Calculated properties

ordered Ta0.2Nb0.8P [C2/m, monoclinic] / GGA-PBE / cell volume per atom: 16.4 Å³ per atom
ordered SnS1.75Se0.25 [Cm, monoclinic] / PET-OMat-S+D3(BJ) (machine-learned potential) / cell volume per atom: 23.1 Å³ per atom